At the EAM (force field) level, monoclinic Al7Co2Fe2 [C2/m, no. 12] shows a bulk modulus B_0 of 87 GPa.

At the DFT (r2SCAN) level, hexagonal GaNiSc [P-62m, no. 189] (uniaxially strained by -3% along [1-100]) (remark: doubtful) shows a D(E) averaged from about 0.2 eV below to about 0.2 eV above E_F of 0.650 states/eV per atom and a strain energy E_s of 5.319 meV/atom.

According to r²SCAN+D3(BJ), monoclinic Pt3SnS3Se5 [Pm, no. 6] ((001) in-plane biaxial strain of +2%) has a calculated direct band gap of 0.674 eV.

According to PBEsol+SOC, rhombohedral Gd4Rb3CsSe8 [R-3m, no. 166] has a magnetization M of 1.74 μ_B/atom.

At the SCAN level, tetragonal Pb2MgS2Se [I4mm, no. 107] shows a calculated direct band gap of 1.213 eV.

At the WC level, Pb4SnSe5 [R-3m] (at 4.5 GPa) shows a calculated energy gap of 0.00 eV.

At the r²SCAN+rVV10 level, monoclinic Cu4Zr4Si3Ge [Pm, no. 6] shows a D(E) averaged from about 0.4 eV below to about 0.4 eV above E_F of 0.409 states/eV per atom.

At the DFT-PBEsol level, tetragonal Pd8Zr [I4/mmm, no. 139] shows a D(E) averaged from about 0.2 eV below to about 0.2 eV above E_F of 0.945 states/eV per atom.